First-principles data

With harmonic transition-state theory on r2SCAN+rVV10//rev-vdW-DF2, we obtain for the reaction HBr* → Br* + H* on Si-terminated C54-TiSi2(111) precovered with 8.8 Br per nm² (lateral cell area: 1.36 nm²) (remark: the same calculation in rev-vdW-DF2 missed its lab check on clean surfaces' barriers; the surface itself rearranges; the layer has a lower arrangement that the search missed; the layer rearranges into a higher form than its reference, and a lower one may exist; the search may have missed a lower arrangement of the layer; may include a further rebuilding of the surface; the layer is metastable) a lg(k_rev/s⁻¹) at 300 °C, site-normalised, unit coverages of -4.6.
With harmonic transition-state theory on RPBE//rev-vdW-DF2, we obtain for the reaction Al(CH3)3I* → Al(CH3)2I* + CH3* on Al-terminated Al3Ti(110) (remark: an adsorbate has partly split; only an estimate, as no saddle converged) a lg(k_rev/s⁻¹) at 300 °C, site-normalised, unit coverages of 8.0.
Calculations on the NH₃* + F* → NH₂* + HF* step on the (110) surface of CoAl with mixed Al/Co termination with harmonic transition-state theory on optB88-vdW//rev-vdW-DF2 (remark: the same calculation in rev-vdW-DF2 missed its lab check on barriers) yield a lg(k_rev/s⁻¹) at 300 °C, site-normalised, unit coverages of 10.2.
With harmonic transition-state theory on optB88-vdW//rev-vdW-DF2, we obtain for the Al(CH₃)Cl₂* fragmentation step giving AlCl₂* + CH₃* on an Ni(111) slab (remark: the same calculation in rev-vdW-DF2 missed its lab check on barriers; no saddle, as the path falls straight to the products) a lg(k_rev/s⁻¹) at 300 °C, site-normalised, unit coverages of 9.7 and a log₁₀ of the surface reaction probability per collision from the gas phase at 300 °C of 0.0.
Calculations on the reaction Ta(CH3)3Cl* → Ta(CH3)3* + Cl* on Si-terminated TaSi2(10-12) with harmonic transition-state theory on optB88-vdW//rev-vdW-DF2 (remark: the same calculation in rev-vdW-DF2 missed its lab check on barriers; the surface itself rearranges) yield a lg(k_rev/s⁻¹) at 300 °C, site-normalised, unit coverages of 3.6.
Calculations on the reaction NiCl2* + Si* → NiCl* + SiCl* on Si-terminated NiSi2(111) with harmonic transition-state theory on r2SCAN+rVV10//rev-vdW-DF2 (remark: the same calculation in rev-vdW-DF2 missed its lab check on barriers; the path may rise further; the barrier may be too low, as DFT didn't follow the whole path; only an estimate, as no saddle converged) yield a lg(k_rev/s⁻¹) at 300 °C, site-normalised, unit coverages of 6.9.
With harmonic transition-state theory on r2SCAN+rVV10//rev-vdW-DF2, we obtain for cyclo[C(CH₃)(SiI₃)CHCHCHCH]* → MeCp* + SiI₃* on Si-terminated PtSi(011) (b < a < c) (remark: the same calculation in rev-vdW-DF2 missed its lab check on barriers; a pose with a barely broken bond is lower) a lg(k_rev/s⁻¹) at 300 °C, site-normalised, unit coverages of -6.8.
With harmonic transition-state theory on rev-vdW-DF2, we obtain for the reaction O2* → 2 O* on Si-terminated Mo3Si(110) (remark: this method missed its lab check on barriers; a lower minimum than the products' lies just after the saddle; it probably has a faster way to split) a lg(k_rev/s⁻¹) at 300 °C, site-normalised, unit coverages of -18.6.